Simulation summary

a single Zn adatom on bare GaN(10-10) was studied in transition-state theory on PBEsol with r2SCAN+rVV10's prefactor (remark: the same calculation in r2SCAN+rVV10 missed its lab check on barriers), where its k_hop,2 per path, second-easiest direction (T = 25 °C) equals 0.059 s⁻¹, its k_hop,2 per path, second-easiest direction (T = 100 °C) equals 55 s⁻¹, its k_hop,2 per path, second-easiest direction (T = 250 °C) equals 130000 s⁻¹ and its k_hop,2 per path, second-easiest direction (T = 400 °C) equals 9.9e+06 s⁻¹.